DFT results

With DFT-r2SCAN, we obtain for Au4Ag5 (space group I4/mmm) a lattice constant a of 8.736 Å, a lattice constant c of 4.106 Å, a density of 14.07 g/cm³, a mean distance to the nearest neighbour of 2.897 Å and a shortest distance between two atoms of 2.895 Å.
Calculations on a neutral S-on-Se antisite in Ba3SSe2 (space group P-3m1) (24-atom cell, from the pure elements) with WC (remark: doubtful: it includes the strain energy of another functional's geometry) yield a defect formation energy of -0.07 eV.
With PET-MAD-S 1.6 (machine-learned potential), we obtain for a nanosheet of Pt2Nb2Se3STe4 an energy of formation of -0.54 eV/atom.
Calculations on a neutral Al-on-As antisite defect (site 1 of 3) in monoclinic Al2Ga4P3As3 (space group Pm) (24-atom host supercell, chemical potentials taken from the elemental phases) with SOGGA11 (remark: doubtful: it includes the strain energy of another functional's geometry) yield a defect formation energy of 2.82 eV.
With DFT-HSE06, we obtain for Cd2SeTe (space group Cm) a calculated widest gap near the Fermi level of 1.159 eV and a calculated gap between filled and empty levels of 1.159 eV.
Calculations on Pt2Te2Se5S3 (space group P1) with HSEsol (remark: doubtful: it includes the strain energy of another functional's geometry) yield an energy of mixing from PtTeSe4 and PtTeS4 in the C2/m structure of -5.171 meV/atom.
With DFT-r2SCAN, we obtain for orthorhombic ZnZr2C (space group Cmcm) an energy of formation of -0.72 eV/atom.
With r2SCAN+D3(BJ), we obtain for tetragonal Ag5Pd4(001) (space group I4/mmm) (thickness t = 6.0 Å) (remark: doubtful) a density of states within about 0.2 eV of the Fermi level of 0.502 states/eV per atom.